First-principles data

| formula | system | functional | remark | result |
|---|---|---|---|---|
| Pca2_1 ZrO$_2$ (101) slab in vacuum (8 cation layers) | polar axis c, with 1 × (3 O replaced by 2 N) on each face per 37 Å² cell, faces named by its polarization as cut | PBEsol on r2SCAN+rVV10 geometries | not checked against measurements; the film left that phase as it relaxed, and what it became depends on the search | excess energy normalised to surface area, averaged over both sides, taking the crystal and free NH$_3$ and H$_2$O at 0 K as zero 3.348 J/m²; total energy referenced to the monoclinic (P21/c) bulk crystal and isolated NH$_3$ and H$_2$O at T = 0 K 1020.8 meV per cation; substitution energy relative to the bare film per 3 O replaced with 2 N, with NH$_3$ as reactant and H$_2$O as product (negative if favourable) 3.620 eV; vacuum level of the positively polarized surface relative to the negatively polarized surface -0.04 eV |
| Pca2_1 HfO$_2$ (001) slab in vacuum (6 cation layers) | polar axis [001], 4 H$_2$O added to each side of the 26 Å² surface cell, positive and negative refer to the as-cut polarization | r2SCAN+rVV10 | not checked against measurements; the film left that phase as it relaxed, and what it became depends on the search | slab energy in excess of the bulk crystal and free H$_2$O at 0 K, divided by the total area of both surfaces -1.038 J/m²; E$_{form}$ from bulk monoclinic P21/c and free molecular H$_2$O at 0 K -238.2 meV per cation |
| free-standing (001) slab of tetragonal (P42/nmc) Hf$_{0.5}$Zr$_{0.5}$O$_2$ with 6 cation layers | 3.6 x 3.6 x 5.2 Å reference cell for hkl, interleaved Hf and Zr planes, top and bottom surfaces each with 3 H$_2$O adsorbed per 26 Å² cell | HSE06 on r2SCAN+rVV10 geometries | not checked against measurements; the film left that phase as it relaxed, and what it became depends on the search | slab energy in excess of the bulk crystal and free H$_2$O at 0 K, divided by the total area of both surfaces -0.455 J/m²; E$_{form}$ from bulk monoclinic P21/c and free molecular H$_2$O at 0 K 2.9 meV per cation |